Calculations on HCN adsorbed on the Ru(0001) surface precovered with 5.9 × 10^14 N atoms/cm² (1.02 nm² of surface per periodic cell) with r2SCAN+rVV10//rev-vdW-DF2 (remark: the same calculation in rev-vdW-DF2 missed its lab check on clean surfaces) yield an adsorption energy E$_{ads}$ (negative = bound) of -1.38 eV and a coverage-induced change in adsorption energy from the clean surface (positive if weaker) of 0.92 eV.
Calculations on SiCl$_{4}$ on the 2×1 Si(100) surface, each dimer half NH$_{2}$- and half H-terminated, with the NH$_{2}$ ends all on one side of the row (molecularly adsorbed at 0.85 per nm²) with RPA@PBEsol//r2SCAN+rVV10 (remark: not checked against measurements) yield an adsorption energy (negative if bound) of -0.26 eV.
Calculations on SiMe3F adsorbed on α-quartz SiO2(0001) with 9.7 geminal silanols per nm² (molecularly adsorbed at 0.70 per nm²) with ωB97M-V//r2SCAN+rVV10 (remark: the same calculation in r2SCAN+rVV10 missed its lab check) yield an adsorption energy (negative if bound) of -0.49 eV.
Calculations on NF$_{3}$ adsorbed on the clean NiSi(010) surface, indexed in the Pnma setting with b shortest (molecularly adsorbed at 0.89 per nm²) with rev-vdW-DF2 (remark: not checked against measurements; may include a relaxation of the slab itself; the thin slab distorts; the surface is metastable, as it has a lower form; at best metastable, as a reacted form is lower in r2SCAN+rVV10) yield an adsorption energy (negative if bound) of -0.29 eV.
With RPBE-D3//r2SCAN+rVV10, we obtain for XeF2 adsorbed on hydroxylated α-Al2O3(0001), with 15.3 bridging OH per nm² (coverage 0.73 per nm², intact) (remark: not checked against measurements) an adsorption energy (negative if bound) of -0.49 eV.
Calculations on trisilylamine adsorbed on a free monolayer of MoS2 (molecularly adsorbed at 0.72 per nm²) with HSE06-D3//r2SCAN+rVV10 (remark: not checked against measurements) yield an adsorption energy (negative if bound) of -0.80 eV.
Calculations on Mo(N(CH3)2)4 adsorbed on Mo(321) with optB88-vdW//rev-vdW-DF2 (remark: the same calculation in rev-vdW-DF2 missed its lab check; some starts fell apart, so it may be short-lived) yield an adsorption energy E$_{ads}$ (negative = bound) of -4.26 eV and a ΔE$_{form}$ (ref. Mo(s), CH$_{4}$(g), NH$_{3}$(g), H$_{2}$(g)) of 4.57 eV.
With r2SCAN+rVV10, we obtain for EtOH adsorbed on aminated monoclinic HfO2(001), with 3.8 bridging NH2 and 3.8 bridging OH per nm² (molecularly adsorbed at 0.95 per nm²) (remark: not checked against measurements; the surface is metastable, as it has a lower form) an adsorption energy (negative if bound) of -1.10 eV.
With optB88-vdW//rev-vdW-DF2, we obtain for CO2 adsorbed on Si-terminated CoSi2(111) precovered with 3.6 CO per nm² (1.12 nm² cell) (remark: the same calculation in rev-vdW-DF2 missed its lab check on clean surfaces) an adsorption energy E$_{ads}$ (negative = bound) of -0.81 eV and a coverage-induced change in adsorption energy from the clean surface (positive if weaker) of -0.18 eV.
Calculations on AlMe2Cl adsorbed on Si0.5Ge0.5(100)-(2×1), with one H on each dimer atom (coverage 0.82 per nm², intact) with RPA+rSE@PBEsol//r2SCAN+rVV10 (remark: not checked against measurements; one random arrangement of the alloy; counts from the monomer, though the vapour can be largely dimers) yield an adsorption energy (negative if bound) of -0.68 eV.
With ωB97M-V//r2SCAN+rVV10, we obtain for Zr(NMe2)4 adsorbed on β-Si3N4(0001) with 6.0 F and 6.0 NH per nm² (molecularly adsorbed at 0.67 per nm²) (remark: not checked against measurements; at best metastable, as a reacted form is lower in r2SCAN+rVV10) an adsorption energy (negative if bound) of -0.83 eV.